optB88-vdW//rev-vdW-DF2 gives the reaction Rh(EtCp)* + H* → Rh* + EtCpH* on Rh(100) (EtCpH: 1-ethylcyclopentadiene) (remark: the same calculation in rev-vdW-DF2 missed its lab check; the path may rise further; only an estimate, as no saddle converged) an activation barrier from the separately adsorbed reactants of 1.92 eV.